Simulation summary

Au₂Cu₅ [C2/m, No. 12] | PET-OMat-S (machine-learned potential) (remark: without LO-TO splitting) | maximum zone-center phonon frequency (no LO-TO splitting): 218 1/cm
Ca₃SSe₂ [P6̄m2, No. 187] | GGA-PBE (remark: without LO-TO splitting) | maximum zone-center phonon frequency (no LO-TO splitting): 278 1/cm